Compound	Theory	ΔE_v (film relative to the substrate) [eV]	ΔE_c (film relative to the substrate) [eV]
tetragonal Rb2HgO2 (110)/orthorhombic GeSe (100) heterostructure	r2SCAN+rVV10 with HSE06 band edges	-2.48	-0.420
R-3m KLuS2(10-14) on R-3m RbLuS2(10-14)	r2SCAN+rVV10 with HSE06 band edges	-0.135	-0.0855